DFT results

We ran DFT (r2SCAN) on TiCrNi14 (space group P4/mmm, tetragonal) and found that its quadrupole coupling size (Cr) is 1.46 MHz and its highest NQR line (Cr) is 0.732 MHz.

When AgCdVO4 (space group Pnma, orthorhombic) is calculated with DFT (r2SCAN), the electrons per atom (filled shells, O 2p) is 5.0 and the band centre from the valence band top (filled shells, O 2p) is -3.05 eV.

We ran DFT (r2SCAN) on La2MgPd4Ge3 (space group P-4m2) and found that its quadrupole coupling size (Mg) is 5.14 MHz and its highest NQR line (Mg) is 1.54 MHz.

When Y12SnSi4S28 (space group P1, triclinic) is calculated with DFT (r2SCAN), the mean electron mass is 3.40 m_e.